First-principles data

| Formula | System | Theory | Remark | Total electron-impact ionization cross section at 70 eV [Å²] | Total electron-impact ionization cross section at 100 eV [Å²] | Total electron-impact ionization cross section at 200 eV [Å²] | Total electron-impact ionization cross section at 500 eV [Å²] | Total electron-impact ionization cross section at 1000 eV [Å²] |
|---|---|---|---|---|---|---|---|---|
| gaseous MoO2(NMe2)2 | name: bis(dimethylamido)dioxomolybdenum | binary-encounter-Bethe (BEB) theory on G0W0 levels//ωB97X-D3(BJ) | not checked against measurements | 24.6 | 24.3 | 19.8 | 11.9 | 7.24 |